Formula	Symmetry	Functional	Remark	Excess enthalpy over a mechanical mixture of Pnma HgF$_2$ and Pnma CdF$_2$ [meV atom⁻¹]
CdHg$_3$F$_8$	Pm, no. 6	DFT-LDA	doubtful: it includes the strain energy of another functional's geometry	1.668